Computed values

r2SCAN molecular dynamics gives the recoil ejection of Mg from the surface of initially bare MgO(100) surface with O replaced by 2 F (11.4 per nm²) (Mg recoil perpendicular to and away from the surface, site 0.45 Å below the outermost atom, 5 Mg–F surface bonds, cell area 1.41 nm², 0 K) (remark: not checked against measurements) an outward kinetic energy of the emitted magnesium atom far from the surface, estimated for a recoil of 15.9 eV of 0.41 eV and an outward kinetic energy of the emitted magnesium atom far from the surface, estimated for a recoil of 19.8 eV of 4.84 eV. RPBE//r2SCAN+rVV10 predicts that the reaction O-ZrI3* + H2O → O-ZrI2(OH)* + HI (co-reactant's ligand exchange; following O-H* + ZrI4 → O-ZrI3* + HI; the grafted Zr is bonded to one O and one OH of the surface) on α-cristobalite SiO₂(101) with a single-silanol surface concentration of 4.9 × 10¹⁴ cm⁻² (cell area 1.63 nm²) (remark: not checked against measurements) has a ΔE from infinitely separated reactants to infinitely separated products of -0.07 eV, an energy of the adsorbed products relative to the separated reactants, prior to desorption of -0.15 eV and a desorption energy E_des of the gaseous product of 0.08 eV. a mean-field microkinetic model on r2SCAN+rVV10//rev-vdW-DF2 (worse than guessing on published processes) gives Pt growth on Pt(111) by thermal ALD with Pt(CH₃)₂(cod), O₂ and H₂ pulses, in that order (doses: 10 Pa for 2 s then 100 Pa for 10 s then 100 Pa for 10 s, with 5 s purges, cod: 1,5-cyclooctadiene) (remark: this model missed its lab check; the precursor already loosens a ligand as it lands; the model has no sink for the precursor's carbon, so any that stays limits growth; self-limited growth) a net Pt loading per cycle at T = 300 °C of 2.2 atoms/nm² and a net Pt loading per cycle at T = 400 °C of 2.8 atoms/nm². harmonic transition-state theory on rev-vdW-DF2 predicts that the dissociation of adsorbed (CH₃)₃CNH₂ into adsorbed CH₃C(CH₂)(CH₃)NH₂ and H on Ru(0001) with 1.9 preadsorbed Cp ligands per nm² (supercell area of 1.59 nm²) (remark: this method missed its lab check on clean surfaces' barriers; may be too fast, as any rise to the separated fragments isn't counted) has a log10 of the forward rate constant in s⁻¹ at 200 °C of 6.6, a log10 of the forward rate constant in s⁻¹ at 300 °C of 7.6 and a log10 of the forward rate constant in s⁻¹ at 400 °C of 8.3. rev-vdW-DF2 gives the reaction Al(hfac)Cl* → Al(hfac)* + Cl* on Al/Cu-terminated η2-CuAl(001) (axes b < c < a) (hfac: hexafluoroacetylacetonate) (remark: this method puts whole depositions too far uphill) a surface reaction energy ΔE, each adsorbate in its own cell of 0.51 eV. rev-vdW-DF2 gives the reaction AlClF* → AlF* + Cl* on Al-terminated D023-ZrAl₃(110) (remark: this method missed its lab check) an activation barrier relative to the adsorbed reactant of 0.37 eV. RPBE predicts that migration of the Sn(Au)–Va(Au) pair in face-centered cubic Au (path: the lowest for long-range travel) (remark: a rival form or path lies close; the same calculation in PBEsol missed its lab check) has a lowest eigenvalue of the saddle-point elastic dipole tensor relative to the orientation-averaged ground state (positive for lattice expansion) of 1.0 eV, an intermediate principal value of the saddle-point elastic dipole tensor relative to the orientation-averaged ground state (positive = expansive) of 1.8 eV and a largest eigenvalue of ΔP_ij = P_ij(saddle) − ⟨P_ij(ground state)⟩ averaged over orientations (positive for lattice expansion) of 4.7 eV. r2SCAN+rVV10//rev-vdW-DF2 gives Co(Me-amd)2 adsorbed on Si-terminated CoSi2(111) precovered with 16.1 Si per nm² (1.49 nm² cell, Me-amd: N,N'-dimethylacetamidinate) (remark: the same calculation in rev-vdW-DF2 missed its lab check on clean surfaces; may be bound too weakly, as this method favours another spin) an adsorption energy (negative values indicate binding) of -4.03 eV and a ΔΔE_ads vs. clean surface (positive = weaker binding) of 0.18 eV.